Simulation summary

formula	symmetry	method	mean net atomic charge of La from Bader analysis [e]	mean net atomic charge of Co from Bader analysis [e]	mean net atomic charge of Ir from Bader analysis [e]
IrCo$_{3}$La$_{8}$	Cm, no. 8	DFT-r2SCAN	0.81	-1.50	-2.01